When C12H18Cl3NO2Si2Ti in P-1, No. 2 is calculated with HSE06 hybrid DFT, the calculated smallest direct band-gap energy Eg,dir is 3.00 eV and the calculated band gap including spin-orbit coupling is 3.00 eV.

When BaTmCo4O7 in P1, No. 1 is calculated with HSE06 hybrid DFT (remark: 4f levels left out), the calculated smallest direct band-gap energy Eg,dir is 1.98 eV.

When BaMn2TiSi2O10 in P21/m, No. 11 is calculated with r2SCAN+U, the calculated smallest direct band-gap energy Eg,dir is 0.65 eV.

We ran HSE06 hybrid DFT on Pd2GeO6 in C2/m and found that its calculated smallest direct band-gap energy Eg,dir is 3.20 eV and its calculated band gap including spin-orbit coupling is 2.85 eV.

When In3IBr2 in I4/mmm, No. 139 is calculated with r2SCAN+rVV10, the calculated smallest direct band-gap energy Eg,dir is 0.89 eV and the calculated band gap including spin-orbit coupling is 0.86 eV.

We ran r2SCAN meta-GGA on LiAcTh2N4 in Cmcm, No. 63 and found that its calculated smallest direct band-gap energy Eg,dir is 1.17 eV and its calculated band gap including spin-orbit coupling is 0.58 eV.

We ran HSE06 hybrid DFT on CsRbCuAs in P21/m, No. 11 and found that its calculated smallest direct band-gap energy Eg,dir is 1.66 eV and its calculated band gap including spin-orbit coupling is 1.55 eV.

We ran HSE06 hybrid DFT on Cs4Ni3F10 in Cmce, No. 64 and found that its calculated smallest direct band-gap energy Eg,dir is 6.25 eV.

We ran HSE06 hybrid DFT on potassium hexafluoroantimonate in P42/mcm, No. 132 and found that its calculated smallest direct band-gap energy Eg,dir is 7.72 eV, its calculated band gap including spin-orbit coupling is 7.72 eV and its calculated SOC-corrected minimum direct gap is 7.72 eV.

We ran r2SCAN+rVV10 on C16H20O3S in Cc, No. 9 and found that its calculated smallest direct band-gap energy Eg,dir is 3.03 eV.

We ran HSE06 hybrid DFT on (NH4)2CdNi(SCN)6 in P21/c, No. 14 and found that its calculated smallest direct band-gap energy Eg,dir is 4.39 eV.

We ran HSE06 hybrid DFT on SrCuGaF6 in C2, No. 5 and found that its calculated smallest direct band-gap energy Eg,dir is 3.07 eV and its calculated band gap including spin-orbit coupling is 2.96 eV.

We ran HSE06 hybrid DFT on Li8Be5(BO3)6 in P-1, No. 2 and found that its calculated smallest direct band-gap energy Eg,dir is 7.78 eV and its calculated band gap including spin-orbit coupling is 7.67 eV.

We ran HSE06 hybrid DFT on Ba4Bi2O9 in P-1, No. 2 and found that its calculated smallest direct band-gap energy Eg,dir is 2.23 eV, its calculated band gap including spin-orbit coupling is 2.25 eV and its calculated SOC-corrected minimum direct gap is 2.26 eV.

We ran HSE06 hybrid DFT on RaPb3Br8 in Pm-3m, No. 221 and found that its calculated smallest direct band-gap energy Eg,dir is 3.66 eV, its calculated band gap including spin-orbit coupling is 3.06 eV and its calculated SOC-corrected minimum direct gap is 3.06 eV.

We ran GW (G₀W₀@r2SCAN) on CaRh2O4 in Pnma, No. 62 and found that its calculated smallest direct band-gap energy Eg,dir is 2.26 eV, its quasiparticle renormalization factor Z at the VBM is 0.72, its renormalisation factor Z at the conduction-band minimum is 0.74, its calculated band gap including spin-orbit coupling is 2.24 eV and its calculated SOC-corrected minimum direct gap is 2.27 eV.

We ran HSE06 hybrid DFT on phosphorus in P2/m, No. 10 and found that its calculated smallest direct band-gap energy Eg,dir is 0.78 eV, its calculated band gap including spin-orbit coupling is 0.53 eV and its calculated SOC-corrected minimum direct gap is 0.78 eV. When P (A17, Cmce) is measured, the band gap is 0.3 eV. When P (black phosphorus, Cmce) is measured, the band gap is 0.3 eV (bulk).

We ran HSE06 hybrid DFT on Cu2CdSiTe2S2 in Fmm2 and found that its calculated smallest direct band-gap energy Eg,dir is 1.25 eV, its calculated band gap including spin-orbit coupling is 1.13 eV and its calculated SOC-corrected minimum direct gap is 1.19 eV.

We ran HSE06 hybrid DFT on C18H20Cl6N2O2Pt in P-1, No. 2 and found that its calculated smallest direct band-gap energy Eg,dir is 3.38 eV, its calculated band gap including spin-orbit coupling is 3.38 eV and its calculated SOC-corrected minimum direct gap is 3.42 eV.

When BaWN3 in P1, No. 1 is calculated with HSE06 hybrid DFT, the calculated smallest direct band-gap energy Eg,dir is 2.17 eV, the calculated band gap including spin-orbit coupling is 1.73 eV and the calculated SOC-corrected minimum direct gap is 2.17 eV.

When Tl2MnTe2 in Ibam, No. 72 is calculated with HSE06 hybrid DFT, the calculated smallest direct band-gap energy Eg,dir is 1.74 eV and the calculated band gap including spin-orbit coupling is 1.47 eV.

We ran GW (G₀W₀@r2SCAN) on SrZn(CN2)2 in Cmcm and found that its calculated smallest direct band-gap energy Eg,dir is 5.36 eV, its quasiparticle renormalization factor Z at the VBM is 0.79, its renormalisation factor Z at the conduction-band minimum is 0.85, its calculated band gap including spin-orbit coupling is 5.34 eV and its calculated SOC-corrected minimum direct gap is 5.36 eV.

We ran HSE06 hybrid DFT on Cs2Sr3I8 in C2/m and found that its calculated smallest direct band-gap energy Eg,dir is 5.08 eV, its calculated band gap including spin-orbit coupling is 4.77 eV and its calculated SOC-corrected minimum direct gap is 4.77 eV.

When RuGe4P4 in P1, No. 1 is calculated with HSE06 hybrid DFT, the calculated smallest direct band-gap energy Eg,dir is 2.00 eV and the calculated band gap including spin-orbit coupling is 1.90 eV.